Within PBEsol, HgCu$_5$ [P$\bar{6}$2m] is found to have a volume of 12.8 Å³/atom.
Within r2SCAN, Nb$_6$C$_5$N [P$\bar{3}$1m] ((0001) in-plane biaxial strain of -1%) is found to have a strain perpendicular to the (0001) plane of 0.630 %.
Within r2SCAN, K3Ag3SbAs [R3m] (at 6 GPa) is found to have an optical transition energy (median) of 2.974 eV.
Within r2SCAN+SOC, CaLaGaSn [Amm2] is found to have a DOS within ~0.2 eV of E$_F$ of 0.448 states/eV per atom and a ⟨v$_F$⟩ of 3.280 10⁵ m/s.
Within r2SCAN+D3(BJ), chlorothiazide (C$_7$H$_6$ClN$_3$O$_4$S$_2$) [P1] (ε$_{biax}$ = +1.5% in the (001) plane, all other strains zero) (remark: doubtful: the k-points may have missed a band edge, or a crossing of bands) is found to have a CBM effective mass of 5.29 m_e.
Ba4Mg3Zn [P4/mmm] (+2.4% biaxial strain in the (001) plane) was studied in TM, where its theoretical E$_g$ equals 0.00 eV.
Within HSE06@PBE, SiP$_2$O$_7$ [P6$_3$/m] is found to have a theoretical E$_g$ of 8.13 eV.
LiSr$_2$AgP$_2$ [Amm2] was studied in PET-OMat-S (machine-learned potential), where its bulk modulus B$_0$ equals 49 GPa.